First-principles data

| Formula | Space group | Case | Functional | Remark | Result |
|---|---|---|---|---|---|
| m-HfO<sub>2</sub> | - | H interstitial next to a F interstitial (H<sub>i</sub>–F<sub>i</sub>) | PBE0 | F_i–H_i can rearrange into a lower defect | trap level E<sub>t</sub> − E<sub>v</sub> (+/0) 1.32 eV; trap level E<sub>t</sub> − E<sub>v</sub> (0/2−) 4.83 eV |
| NH<sub>4</sub>CsF<sub>2</sub> | Pnma | Ho atom occupying a Cs lattice site (Ho<sub>Cs</sub>) | r²SCAN with HSE06 band edges | further charges may be stable; 4f levels left out | trap level E<sub>t</sub> − E<sub>v</sub> (2+/+) 5.59 eV; trap depth E<sub>c</sub> − E<sub>t</sub> (2+/+) 2.13 eV |